Crystal, Space group, System, Theory, Remark, Result
[MoF5(OH)]²⁻ dissolved in water, -, S = 1 state in an octahedral environment, B3LYP-D4/C-PCM with 12 explicit outer waters, -, average molybdenum–fluorine bond length 1.999 Å; average molybdenum–hydroxide bond distance 1.931 Å; number of H-bonds donated to outer-shell waters 1; H-bond count with outer waters (solute as acceptor) 8
HZO, "P21, monoclinic", "Ti(i) center, ordered alloy", r2SCAN with HSE06 band edges, a lower state may be missing; less sure for a partly filled d or f shell; a charge may not be stable; the host's gap may be too narrow, transition level ε(+1/+2) measured from the VBM 4.12 eV; transition level ε(+1/+2) measured down from the CBM 1.59 eV; transition level ε(0/+1) measured from the VBM 4.28 eV; transition level ε(0/+1) measured down from the CBM 1.42 eV
"(2×1) Ge(100) with Cl on every dimer atom, one each", -, "etch step (*Ge)GeCl3 → *GeCl + GeCl2(g) (GeCl2 leaving; once the site has reacted with 2 Cl2), in-plane supercell area: 1.28 nm2", HSE06-D3(BJ)//r2SCAN+rVV10 with a ωB97M-V cluster correction, r2SCAN+rVV10 missed its lab check on barriers; includes the strain of a crowded layer, ΔE‡ 0.55 eV; reverse reaction barrier with the products still adsorbed 0.75 eV
fluorinated β-Ga2O3(010) with 11.6 F/nm², -, "ligand transfer F* + AlH(CH3)2 → H* + AlF(CH3)2, which hands H to a top Ga atom (originally bonded to 3 F and 2 O), in-plane supercell area: 1.37 nm2", r2SCAN+rVV10, "the surface is metastable, as it has a lower form", atomic charge of the reacting Ga atom at the transition state from Bader analysis 1.83 e; atomic charge of the reacting F atom at the transition state from Bader analysis -0.77 e; atomic charge of the reacting Al atom at the transition state from Bader analysis 2.42 e; atomic charge of the reacting H atom at the transition state from Bader analysis -0.42 e
gaseous TiClBr3, -, name: tribromochlorotitanium, r2SCAN-D4//ωB97X-D3(BJ), -, first vertical ionization energy 10.27 eV
amorphous SiBCN containing 8 atomic percent hydrogen (modeled as Si28B24N54C8H10), -, "reaction B-C + HF → B-F + H-C of one molecule with one B-C bond, at one 1.55 Å bond picked for a low transition state, with the attacked B bonded to 2 N and 1 C, and the leaving C to 3 B and 1 Si at angles of 93°, 99° and 105° to the bond, with the molecule beside it, before it reacts", r2SCAN+rVV10, the glass is a bond-switching model, Bader charge on the attacked B atom 2.17 e; leaving C Bader charge -2.58 e; Bader charge on the F atom of the molecule -0.81 e; QTAIM charge of the transferred H atom 0.71 e
m-hafnium oxide, -, "Ba(Hf) center, in the q = -2 charge state", r²SCAN, -, mean QTAIM charge q(Hf) of 2 atoms 3.5 Å from the centre of the defect 2.63 e; net Bader charge of one oxygen atom located 3.5 Å from the centre of the defect -1.31 e; mean QTAIM charge q(Hf) of 4 atoms 3.6 Å from the centre of the defect 2.63 e; net Bader charge of one oxygen atom located 4.7 Å from the centre of the defect -1.33 e
hydroxylated α-Al2O3(0001) with 15.3 bridging OH/nm², -, "reaction O-H* + SiH4 → O-SiH3* + H2 (first ligand exchange), 1.37 nm² simulation cell", ωB97M-V//r2SCAN+rVV10, r2SCAN+rVV10 missed its lab check on barriers, "forward reaction barrier from the adsorbed state 1.76 eV; ETS relative to separated reactants 1.45 eV; reverse activation barrier measured from the adsorbed final state 0.79 eV; energetic span δE, max(Ej − Ei) with state j after state i, desorption included 1.76 eV"
a free-standing (111) film of 4 cation layers cut from brookite (Pbca) TiO2, -, "indexed on a 9.2 × 5.4 × 5.1 Å cell, bare", r2SCAN+rVV10, not checked against measurements, ⟨d_bond⟩ in cation layer 1 from the surface (both faces averaged) 1.899 Å; ⟨d_bond⟩ in cation layer 2 from the surface (both faces averaged) 1.940 Å
Ti(NH3)Cl3* dissociation into TiCl3* and NH3* on the N/Ti-terminated TiN(100) surface, -, -, r2SCAN+rVV10//rev-vdW-DF2, the same calculation in rev-vdW-DF2 missed its lab check, activation barrier relative to the adsorbed reactant 0.72 eV
"amorphous mixed oxide of indium, gallium and zinc in the atomic proportions 1:3:2", -, "Zn atom (bonded to 5 O; to 6 O without the defect; 2.04 Å from the defect) at an O vacancy (charge 0; the missing O was bonded to 1 Ga and 3 Zn; nearest metals Zn at 1.4 Å, Ga at 1.6 Å, Zn at 2.0 Å, Zn at 2.0 Å and Ga at 3.1 Å)", r²SCAN, "such values missed their lab check; a learned potential made the glass; the sign means little, as η is near 1", QCC C_Q for Zn-67 13.0 MHz; ηQ 0.95
SiCl2CH3/CoSi(100) with mixed Co/Si termination, -, -, RPBE//rev-vdW-DF2, the same calculation in rev-vdW-DF2 missed its lab check, "E_f (vs. CH4(g), SiH4(g), HCl(g), H2(g)) -1.63 eV"
a-HfO2 on a-In2O3, -, O atom (bonded to 3 In at 2.07 to 2.34 Å and 1 Hf at 2.23 Å; 0.9 Å into the amorphous In2O3 from the interface) in a stack, HSE06, one small model of the interface, q_IAO(O) in the ground state -0.82 e
"GaAs:Te (F-43m, N_Te = 6.9×10²⁰ cm⁻³, 3.12% of As sites)", -, "periodic neutral impurities, r2SCAN lattice of the undoped host", r²SCAN, "rough, as the carriers share unlike valleys", average relative lattice constant change expected on relaxing the supercell 0.481 %; linear lattice strain per unit dopant concentration 7.01 Å3
the gas-phase reaction ZnH(OMe) → Zn + MeOH, -, -, transition-state theory on ωB97M(2)//PBE0-D3(BJ), not checked against measurements, log10 of the high-pressure-limit rate constant in s⁻¹ at 200 °C -15.6; log10 of the high-pressure-limit rate constant in s⁻¹ at 300 °C -10.5; log10 of the high-pressure-limit rate constant in s⁻¹ at 400 °C -6.8
the aqueous cleavage of the Ge-Sn bond of GeH3-SnH3 (a cluster model of GeSn) by water, -, "3 further explicit waters, in pure water, direct path with no adduct", DLPNO-CCSD(T)/CBS//B3LYP-D4 plus ωB97M-V/SMD solvation, this method missed its lab check, largest free energy barrier at 25 °C measured from the reactants or any preceding minimum 149.1 kJ/mol; common logarithm of the transition-state theory (TST) rate per bond per second in pure water at 25 °C -13.3
Si–Si scission by aqueous HF/H3O⁺ in Si(SiH3)2(OH)-SiH3 (Si cluster model), -, "direct mechanism without adduct formation, not the lowest-energy route found, 3 extra explicit waters, 1 mol L⁻¹ pre-associated etchant", ωB97M-V/SMD//B3LYP-D4, this method missed its lab check; a structure keeps a stray imaginary mode, largest free energy barrier at 25 °C measured from the reactants or any preceding minimum 123.0 kJ/mol
Si-Si oxidation in the Si(SiH3)2(OH)-SiH3 silicon cluster model by Br2(aq), -, "concerted oxidation with 3 additional explicit waters, etchant concentration 1 mol L⁻¹", LC-ωPBE-D3(BJ)/SMD//B3LYP-D4, this method missed its lab check, largest free energy barrier at 25 °C measured from the reactants or any preceding minimum 89.4 kJ/mol; log10(k_Eyring/s⁻¹) per bond at 25 °C with 1 mol/L etchant -2.9
gaseous V(O)H3⁺, -, "doublet, rearranged, cation of: trihydridooxovanadium", ωB97X-D3(BJ), lacks the spin-orbit correction, zero-point vibrational energy 0.732 eV; lowest harmonic frequency 159 1/cm; highest harmonic vibrational frequency 3969 1/cm
CH3CH2CH3(ads) on IrSi(011) (b < a < c setting) with outermost Si layer, -, -, optB88-vdW//rev-vdW-DF2, the same calculation in rev-vdW-DF2 missed its lab check on binding energies, "ΔG_ads (harmonic approximation, 200 °C, 10 Pa) 0.64 eV; ΔG_ads (harmonic approximation, 300 °C, 10 Pa) 0.86 eV; ΔG_ads (harmonic approximation, 400 °C, 10 Pa) 1.06 eV"
the reaction cyclo[CCCHCHCH]* → CCHCHCHC* on Rh(211), -, -, RPBE//rev-vdW-DF2, -, activation barrier relative to the adsorbed reactant 0.36 eV
aqueous cleavage of the Si-H bond of Si(OSiH3)(SiH3)(OH)-H (a cluster model of silicon with oxygen) by HF2⁻, -, "3 added explicit waters, c(etchant) = 1 mol/L, along the associative path", ωB97M-V/C-PCM//B3LYP-D4, this method missed its lab check, largest free energy barrier at 25 °C measured from the reactants or any preceding minimum 44.9 kJ/mol; log10(k_Eyring/s⁻¹) per bond at 25 °C with 1 mol/L etchant 4.9
Y-substituted polar orthorhombic Hf0.5Zr0.5O2 with Y on 12.5% of cation sites and 3.12% of the O sites vacant to compensate it, -, "unstressed, one Hf14Zr14Y4O62 special quasi-random structure, single-domain, long axis labelled 1, positive 3 along the polarization relative to the fluorite parent phase", r²SCAN, not checked against measurements, elastic constant C44 74 GPa; elastic constant C55 58 GPa; elastic constant C66 97 GPa
a Si dangling bond (backed by two Si and one O) near the interface of HfO2/SiO2 on Si(001), -, "0.6 Å into the Si from interface 1, the upper (001) face of Si against SiO2, total charge 0, reaction: Si-H + HCl → Si-Cl + H2", RPBE, one path at one site in one model; not checked against measurements, activation energy of the forward reaction 2.79 eV